Within r²SCAN+rVV10, the etch step (*Si)3Si• + FNO(g) → (*Si)3SiF + NO(g) (the dangling bond taking F from FNO) on H-Si(111) surface with each top Si atom singly terminated (1.15 nm² surface cell) (remark: this method missed its lab check on barriers; no saddle was found; semilocal DFT tends to lower or remove radicals' barriers) is found to have an activation energy relative to the start of the reaction path of 0.00 eV. The reaction O-H* + Ru(C6H6)(chd) → O-Ru(C6H6)(chd·H)* (Ru(C6H6)(chd) = (benzene)(1,3-cyclohexadiene)ruthenium) on methylated amorphous SiO2 (a model of SiOCH), with 2.8 Si-CH3 and 1.4 OH per nm² (1.45 nm² cell) was studied in optB88-vdW//r²SCAN+rVV10 (remark: r2SCAN+rVV10 missed its lab check on barriers; a lower path may exist; one patch of a glass that a learned potential made; the slab may have a lower form), where its energy barrier with respect to the adsorbed state equals 0.94 eV and its ETS relative to the separated reactants equals -0.03 eV.